First-principles data

Formula  Symmetry  System  Functional  Remark  Enthalpy of formation [eV atom⁻¹]  observed
melilite-type Sr₂MnGe₂OS₆  -  -  r2SCAN  -  -1.47  -
CaPt₁.₃Zn₃.₇  No. 191  configurationally random alloy  r2SCAN  -  -0.52  -
Be0.5Zn0.5SiN2  Pna21  random alloy  r2SCAN  -  -1.15  -
Gd0.375Y0.625VO4  I41/amd  random alloy  r2SCAN  -  -3.28  -
Ge0.929Si0.071O2  P42/mnm  random alloy  r2SCAN  -  -1.89  -
triclinic WO₃  No. 2  -  r2SCAN  -  -2.31  formation enthalpy = -843 kJ/mol (triclinic)
GaSb0.489As0.511  F-43m  random alloy  r2SCAN+rVV10  -  -0.30  -
Sc₅S₇  No. 12  -  r2SCAN  -  -2.16  -
HfTe  No. 129  -  r2SCAN+rVV10  -  -0.80  -
LaSc₀.₅Ti₀.₅O₃  No. 62  configurationally random alloy  r2SCAN+U  -  -3.75  -
Pt₀.₇₅Ge₀.₂₅O₂  No. 136  configurationally random alloy  r2SCAN  The cell didn't keep the structure that is given, since the atoms of one kind of site moved 0.22 Å together, so its values are those of a distorted form  -0.91  -
SrCaN  No. 160  -  r2SCAN+rVV10  -  -0.81  -
Pb₂HgO₂Br₂  No. 12  -  r2SCAN+rVV10  -  -1.06  -
AuAlIn  No. 225  configurationally random alloy  r2SCAN  -  -0.34  -
Sr₀.₂₅Ca₀.₇₅SnO₃  No. 62  configurationally random alloy  r2SCAN  -  -2.49  -
YAl₀.₁₂₅Ti₀.₈₇₅O₃  No. 62  configurationally random alloy  r2SCAN+U  -  -3.60  -